Computed values

Q: What does r2SCAN+rVV10 give for a B atom (bonded to 3 Cl, and to N of the surface) of intact adsorbed BCl3 on (10-10)-oriented β-Si3N4 with surface concentrations of 4.5 × 10¹⁴ NH2/cm² and 4.5 × 10¹⁴ NH/cm² (adsorption density 0.76 nm⁻²)?
A: The d_min(B–Cl) is 1.85 Å, the longest B–Cl bond length is 1.87 Å, the B–N bond length to the surface is 1.58 Å and the height along the surface normal, measured from the adsorbate-free slab's topmost heavy atom is 1.1 Å.

Task: estimate the rev-vdW-DF2 result for the band of the bend of OH bonded to Si (mixed with the Si-O stretch of OH bonded to Si; motion of the slab's own bonds; the lower in wavenumber of 2 such; one mode per cell) at the reacting site before the step O-SiMe3* + AlCl3 → O-AlCl2* + SiMe3Cl (earlier: SiMe3(NMe2) binds at O-H and loses NMe2 as HNMe2) on (101)-oriented alpha-cristobalite SiO2 with 4.9 Q3 Si-OH surface sites per nm² (1.6 nm² supercell) (remark: such values missed their lab check in r2SCAN+rVV10).
Answer: harm. freq. 865 1/cm

Task: estimate the r2SCAN meta-GGA result for a substrate-free layer, 1.1 nm thick, parallel to the (100) plane of cubic CoSi (cobalt monosilicide) (space group No. 198) (thickness 20 atomic layers, each face terminated by Co and Si and cut 0.87 Å above the subsurface Co/Si layer, ordered N adatoms on the top face only, areal density 5.2 nm⁻²) (remark: not checked against measurements; magnetic here, unlike the bulk, perhaps spuriously; the adsorbed layer is unstable against desorbing as molecules).
Answer: E_ads per N atom (vs. ½ N2, negative = exothermic, ZPE excluded) 0.20 eV

Task: estimate the r2SCAN+rVV10 result for a neutral Sc atom on Al's site in H-terminated AlN(0001) (three out of four top-layer atoms carry H, 1.00 nm² simulation cell) (remark: includes a rearrangement of the surface).
Answer: mean length of the Sc atom's bonds to the host (in the top atomic layer (a covered site)) 2.09 Å, average Sc–host bond length at a threefold site of the top atomic layer 2.07 Å, average bond distance ⟨r⟩ to the surrounding host atoms for Sc in the third atomic plane 2.06 Å and d̄_Sc-host, fifth atomic layer 2.06 Å

Q: What does RPBE//r2SCAN+rVV10 give for the ligand transfer O* + WOF4 → O-WOF3* + F*, which hands F to a top Hf atom (originally bonded to 6 O) on bare (-111) surface of monoclinic HfO2 (surface unit cell of 1.31 nm²) (remark: not checked against measurements)?
A: The adsorption energy of the reactant in the initial state, negative when bound is -1.58 eV and the energy of reaction, separated reactants to product is -1.02 eV.

Q: What does r2SCAN meta-GGA give for a zinc atom occupying a tin lattice site (ZnSn) in tetragonal rutile stannic oxide (net spin moment: 3 μB for charge +1, 2 μB for charge 0) (remark: the same atoms are lower as another defect; one charge would lose its carrier to a band; such energies were too low in their lab check)?
A: The vertical luminescence energy for conduction-band electron capture, initial defect charge +1 is 1.63 eV and the vertical valence-band-to-defect transition energy, initial charge +1 is 0.14 eV.

Q: What does optB88-vdW//rev-vdW-DF2 give for AlH(CH3)2* on Al-terminated Al3Ta(110) precovered by CH3* at 8.6 nm⁻² (1.4 nm² surface supercell) (remark: the same calculation in rev-vdW-DF2 missed its lab check on clean surfaces; an adsorbed state may be short-lived; the layer has a lower arrangement that the search missed; it binds differently on the clean surface)?
A: The adsorption energy relative to that on the clean surface (positive = destabilized) is 1.03 eV.

Q: What does transition-state theory on PBEsol give for a single Mn adatom on Ti(0001) (remark: the same calculation in r2SCAN+rVV10 missed its lab check on barriers; the program warned about an electronic state; functionals disagree on its spin; the prefactor is assumed, and may be tenfold off)?
A: The Γex per path for adatom exchange with a surface atom at 25 °C is 370 s⁻¹, the Γex per path for adatom exchange with a surface atom at 100 °C is 41000 s⁻¹, the Γex per path for adatom exchange with a surface atom at 250 °C is 8.6e+06 s⁻¹ and the Γex per path for adatom exchange with a surface atom at 400 °C is 1.7e+08 s⁻¹.